[transition-state theory on r2SCAN+rVV10] a-SiO2 with a surface OH coverage of 4.1 per nm², WCl5 adsorbed on a full inhibitor layer of acetic acid (bound by AcOH + OH* → C2H3O2* + H2O; 3.4 per nm²), less one molecule per cell,, supercell area 1.45 nm², p_gas = 10 Pa (remark: not checked against measurements; one patch of a glass that a learned potential made; the slab has a lower form; with estimated vibrations): common logarithm of the fraction of sites occupied by the intact molecule at equilibrium at 400 °C, disregarding reactions = -4.3